{"compound": "InGaZnO₄ quenched into the amorphous state at 3 K ps⁻¹", "system": "Ga atom (bonded to 4 O at 1.82 to 1.94 Å), quenched structure 1, no defects", "method": "r2SCAN with semicore states", "remark": "such values missed their lab check; a learned potential made the glass", "⁷¹Ga quadrupole coupling C_Q (eQV_zz/h) [MHz]": 21.2}